DFT results

Calculations on TlCdEu₂ [Fm-3m] with r²SCAN yield an absolute local spin moment on Eu including SOC of 6.90 μ_B.
With r2SCAN+rVV10, we obtain for Bi₈Rh₃Y₄ [P-4m2] a ρ × λ (worst axis) of 91.4 ×10⁻¹⁶ Ω m² and a current spin polarisation P of 12 %.
Calculations on IrNi₂Ge [P4/mmm] with r²SCAN yield an unsigned quadrupole coupling constant (QCC) of Ge of 24.8 MHz and a highest zero-field quadrupole resonance frequency of the Ge nuclei of 4.13 MHz.
With r²SCAN, we obtain for ZrAgLiSe₃ [P2₁/m] a zz component of the Zr electric-field-gradient tensor in its principal axis system of 4.92 ×10²¹ V/m², an asymmetry parameter of the electric field gradient at Zr of 0.35, an unsigned quadrupole coupling constant (QCC) of Zr of 20.9 MHz and a highest zero-field quadrupole resonance frequency of the Zr nuclei of 6.14 MHz.
Calculations on AlFrH₄ [I4₁/amd] with HSE06 yield a theoretical direct gap Eg^dir of 5.66 eV, a theoretical band-gap energy (incl. SOC) of 5.51 eV and a theoretical minimum vertical band gap in the presence of SOC of 5.64 eV.
With r²SCAN, we obtain for AlGaRh [I4mm] a Bader partial charge averaged over Rh sites of -1.76 e, a Bader partial charge averaged over Ga sites of -0.08 e and a Bader partial charge averaged over Al sites of 1.83 e.
Calculations on Cu₂GdO₄ [I4₁/a] with r²SCAN yield an unsigned quadrupole coupling constant (QCC) of Cu of 50.6 MHz, a highest zero-field quadrupole resonance frequency of the Cu nuclei of 25.4 MHz, a zz component of the O electric-field-gradient tensor in its principal axis system of 9.48 ×10²¹ V/m², an asymmetry parameter of the electric field gradient at O of 0.68, an unsigned quadrupole coupling constant (QCC) of O of 5.87 MHz and a highest zero-field quadrupole resonance frequency of the O nuclei of 1.64 MHz.
With r2SCAN+rVV10, we obtain for Ba2SnS5 [P21/c] an energy offset between the first and second valence bands of 0.00 eV.
Calculations on LuLiCs₂As₂ [Ibam] with r2SCAN+rVV10 yield an effective mass of electrons of 0.57 m0.
With r²SCAN, we obtain for Ir₃NpCa₂ [R-3m] a dNN(Np–Ir) of 2.65 Å and a minimum Ca–Ca interatomic distance of 3.01 Å.
With r2SCAN+rVV10, we obtain for C₁₃H₁₉N₃S₂ [P-1] a formation energy from the elements of -0.1 eV/atom.
Calculations on Hf3Cu4Ge4 [Immm] with r²SCAN yield a Bader partial charge averaged over Hf sites of 1.56 e, a Bader partial charge averaged over Cu sites of -0.26 e and a Bader partial charge averaged over Ge sites of -0.91 e.
Calculations on FeCr₄Nb₅ [P4/mmm] with r²SCAN yield a 4d orbital population per Nb atom (occupied states) of 4.2, an occupied Nb 4d band center relative to the Fermi level of -2.27 eV, a 3d orbital population per Cr atom (occupied states) of 5.1, an occupied Cr 3d band center relative to the Fermi level of -1.61 eV, a 3d orbital population per Fe atom (occupied states) of 6.8 and an occupied Fe 3d band center relative to the Fermi level of -2.01 eV.
With r²SCAN, we obtain for RhPt₂Ge [P4/mmm] a density of states at the Fermi level of 0.57 per eV per atom.
Calculations on ZnAg₂Mg₂Sc₅ [P4/mbm] with r²SCAN yield a zz component of the Mg electric-field-gradient tensor in its principal axis system of 0.05 ×10²¹ V/m², an asymmetry parameter of the electric field gradient at Mg of 0.12, an unsigned quadrupole coupling constant (QCC) of Mg of 0.231 MHz, a highest zero-field quadrupole resonance frequency of the Mg nuclei of 0.069 MHz, a zz component of the Ag electric-field-gradient tensor in its principal axis system of -5.39 ×10²¹ V/m² and an asymmetry parameter of the electric field gradient at Ag of 0.37.
With r²SCAN, we obtain for CuSrBaSi₃ [Fmmm] an intraband plasma frequency of 1.62 eV, a Fermi-surface rms average of vF of 4.07 ×10⁵ m/s, a ρ0 × λ of 78.3 ×10⁻¹⁶ Ω m², a smallest principal plasma frequency of 1.20 eV, a plasma frequency along the direction where it is highest of 1.87 eV and a product of bulk resistivity and mean free path (ρ0λ) along the optimal axis of 58.5 ×10⁻¹⁶ Ω m².
Experiment gives BiSCl (Pnma) a density of 6.04 g/cm³ (298 K, X-ray). Calculations on demicheleite-(Cl) (BiSCl) [Pnma] with r2SCAN+rVV10 yield a G-modulus of 11.9 GPa, an E of 31.0 GPa, a ν of 0.30, a density ρ of 5.95 g cm⁻³, a modulus of hydrostatic compression of 24.2 GPa and an AU of 2.5.
Calculations on FeCeSi₂ [P-1] with r²SCAN yield a dNN(Fe–Si) of 2.28 Å and a dNN(Ce–Si) of 2.95 Å.
With r²SCAN, we obtain for InAuDy [P-62m] a mean imaginary part of the interband dielectric function from 800 to 2500 nm of 27.
Calculations on Y6Pt2C [P21/c] with r²SCAN (remark: metallic, and in good metals electrons carry most of the heat) yield a K/μ of 2.73, a P-wave velocity VP of 3.76 km/s, a transverse elastic wave velocity vt of 1.86 km/s, a Debye-averaged speed of sound of 2.09 km/s, a T_Debye of 214 K and a minimum lattice thermal conductivity κ_min of 0.49 W/(m·K).
Calculations on FeCoB [Fmmm] with r²SCAN yield a spin polarization at the Fermi level of -59 %.
Calculations on LaSr₃P₃ [P2₁3] with r2SCAN+rVV10 yield an effective mass of electrons of 1.10 m0.
With r²SCAN, we obtain for NbHf₃C₂As₂ [P3m1] a zz component of the Nb electric-field-gradient tensor in its principal axis system of -2.31 ×10²¹ V/m², an asymmetry parameter of the electric field gradient at Nb of 0.00, an unsigned quadrupole coupling constant (QCC) of Nb of 17.9 MHz and a highest zero-field quadrupole resonance frequency of the Nb nuclei of 2.98 MHz.
With r²SCAN, we obtain for ZnY₂C [P6₃/mmc] an intraband plasma frequency of 2.69 eV, a Fermi-surface rms average of vF of 5.44 ×10⁵ m/s, a ρ0 × λ of 37.6 ×10⁻¹⁶ Ω m², a smallest principal plasma frequency of 0.30 eV, a plasma frequency along the direction where it is highest of 3.29 eV and a product of bulk resistivity and mean free path (ρ0λ) along the optimal axis of 25.2 ×10⁻¹⁶ Ω m².
With r²SCAN, we obtain for MgAg3Al3 [R-3] an unscreened intraband plasma energy of 5.51 eV, a minimum principal-axis bare plasma energy ħω_p,min of 5.30 eV, a lowest plasmon frequency of 11.48 eV, a solar absorptance of an opaque sample of 39 %, a visible transmittance T_vis at a film thickness of 10 nm of 22 % and a hyperbolic bandwidth of 0.00 eV.
With r²SCAN, we obtain for Sc₂CeK₃S₆ [C2/m] a saturation magnetisation μ_0M_s of 0.039 T.
Calculations on Co3S4 [C2/m] with r²SCAN yield a dNN(Co–S) of 2.23 Å.
With r2SCAN+U, we obtain for WTaCa₂O₆ [R3] a distance to the convex hull of 92 meV per atom and a density ρ of 7.20 g cm⁻³.
Calculations on IrTiBa₂O₆ [Fm-3m] with r²SCAN yield a zz component of the Ba electric-field-gradient tensor in its principal axis system of 0.00 ×10²¹ V/m², a zz component of the Ti electric-field-gradient tensor in its principal axis system of 0.00 ×10²¹ V/m², a zz component of the Ir electric-field-gradient tensor in its principal axis system of 0.00 ×10²¹ V/m², a zz component of the O electric-field-gradient tensor in its principal axis system of 9.32 ×10²¹ V/m², an asymmetry parameter of the electric field gradient at O of 0.00 and an unsigned quadrupole coupling constant (QCC) of O of 5.77 MHz.
With r2SCAN+U, we obtain for Fe₃OF₅ [Cmmm] a 44 component of the elastic stiffness tensor in Voigt notation of 24.1 GPa, a 55 component of the elastic stiffness tensor in Voigt notation of 49.0 GPa and a 66 component of the elastic stiffness tensor in Voigt notation of 18.4 GPa.
With r²SCAN, we obtain for Cr₂YLaC₃ [Cm] a G-modulus of 58.9 GPa, an E of 154 GPa, a ν of 0.31, a density ρ of 6.05 g cm⁻³, a modulus of hydrostatic compression of 132 GPa and an AU of 0.91.
With r2SCAN+rVV10, we obtain for RuMgLa₂ [Cmcm] an interband imaginary permittivity ε″ at 3 eV of 13 and an interband imaginary permittivity ε″ at 5 eV of 6.0.